Computed values

r²SCAN+U+rVV10 gives LiTiCl3 (space group R3c) a largest atomic moment of 1.57 μB, a magnetisation of 0.23 T and a lead of parallel spins over the best other order of 3.4 meV per magnetic atom. r²SCAN+rVV10 gives MnSb₂Te₄ (space group R-3m) a net magnetic moment of 0.0 μB/atom. PBE gives Na2(OH)I (space group Pnma) a volume of 28 Å³/atom. r²SCAN+rVV10 gives CsInBr3 (space group Fm-3m) a net magnetic moment of 0.0 μB/atom.